First-principles data

Within r2SCAN+U, CoMg2O4 in #227 is found to have a calculated smallest direct gap of 1.38 eV.
Within r2SCAN meta-GGA, antifluorite Ca2Si is found to have a volumetric mass density of 1.96 g cm⁻³, a formation energy with respect to competing phases of -43 meV atom⁻¹ and a cohesive energy per atom of 3.50 eV per atom. In experiments on Ca2Si (Pnma), the density is 2.12 g/cm³ (X-ray density).
AlRhCa in #63 was studied in r2SCAN meta-GGA, where its volumetric mass density equals 4.70 g cm⁻³, its cohesive energy per atom equals 4.44 eV per atom and its DOS at EF equals 0.478 per eV per atom.
Within r2SCAN meta-GGA, the (010) surface of Ca5Pm7Tl2Sn2N4 in P2/m is found to have a surface formation energy of 1.06 J m-2.
Within r2SCAN+rVV10, B8 MgTe is found to have a volumetric mass density of 4.85 g cm⁻³, a formation energy with respect to competing phases of 23 meV atom⁻¹ and a cohesive energy per atom of 3.17 eV per atom. Experiment gives MgTe (phase not stated) a cohesive energy of 571 kJ/mol (heats of formation). Experiment gives MgTe (wurtzite, P63mc) a density of 3.85 g/cm³.
Sn2Cr2S5 in #7 was studied in r2SCAN+rVV10, where its calculated smallest direct gap equals 0.91 eV.
Within r2SCAN+U, CuTm2O4 in #139 is found to have a volumetric mass density of 9.42 g cm⁻³ and a formation energy with respect to competing phases of 60 meV atom⁻¹.
Within r2SCAN meta-GGA, Ca3RuCu2 in P21/m is found to have a formation enthalpy of -0.04 eV per atom.
ordered Sn0.25Si0.75 in #10 was studied in r2SCAN meta-GGA, where its total magnetic moment per atom equals 0.00 μB/atom.
Within r2SCAN meta-GGA, BeCN2 in #9 is found to have a volumetric mass density of 2.77 g cm⁻³, a formation energy with respect to competing phases of 53 meV atom⁻¹ and a cohesive energy per atom of 5.79 eV per atom.
Within r2SCAN meta-GGA, CuBa4O4 in #139 (treated as non-magnetic) is found to have a V/N of 20.4 Å3/atom.
Within r2SCAN+rVV10, Cd3Pr2Sb4 in #156 is found to have a formation enthalpy of -0.66 eV per atom.
Within PBEsol+DMFT at 600 K with a fixed double counting, paramagnetic, Mn2C in #58 is found to have a charge gap of the paramagnetic DMFT solution of 0.0 eV, a largest equal-time local moment along one axis in DMFT of 2.68 Bohr magnetons and a local magnetic moment at long times in dynamical mean-field theory of 1.99 Bohr magnetons.
Cu3ZrO4 in C2/m was studied in r2SCAN meta-GGA, where its formation enthalpy equals -1.68 eV per atom.
Within r2SCAN meta-GGA, Y3SiN4H in P63mc is found to have a total magnetic moment per atom of 0.00 μB/atom.
Within r2SCAN meta-GGA, Bi2MnMgCs in #131 is found to have an E_AFM − EFM at the same geometry of 45.2 meV per magnetic atom, a shift in FM stabilisation energy relative to antiparallel order for each 1% of volume expansion of -2.07 meV per magnetic atom, a volume expansion with ferromagnetically aligned spins relative to antiferromagnetically aligned spins of -0.97 % and a FM/AFM ratio of local magnetic moment magnitudes of 1.00.
ZrGdO4 in #2 was studied in r2SCAN meta-GGA, where its formation enthalpy equals -3.37 eV per atom.
Within r2SCAN meta-GGA, Ag4RuO5 in P-1 is found to have a volumetric mass density of 7.44 g cm⁻³, a formation energy with respect to competing phases of 1 meV atom⁻¹ and a cohesive energy per atom of 3.67 eV per atom.
Within r2SCAN meta-GGA, Li2B3O4N in #6 is found to have a volumetric mass density of 3.04 g cm⁻³, a formation energy with respect to competing phases of 86 meV atom⁻¹ and a cohesive energy per atom of 6.03 eV per atom.
Within r2SCAN meta-GGA, BaO in P63/mmc is found to have a formation enthalpy of -2.72 eV per atom. When BaO (cubic, Fm-3m) is measured, the formation enthalpy is -548.1 kJ/mol, or -2.84 eV/atom (298 K).
Within r2SCAN+U, Sc2Ni2O5 in #63 is found to have a volumetric mass density of 5.17 g cm⁻³ and a formation energy with respect to competing phases of 83 meV atom⁻¹.
Within r2SCAN meta-GGA, K2NiF4-type RuBa2O4 (remark: the magnetic order is undecided) is found to have a total magnetic moment per atom of 0.29 μB/atom.
Within DFT (PBEsol), Fe4Mo4GeSi3 (110) in #31 (treated as non-magnetic) is found to have a work function φ of 4.52 eV.
Al2Ga2La in #139 was studied in r2SCAN meta-GGA, where its V/N equals 20.3 Å3/atom.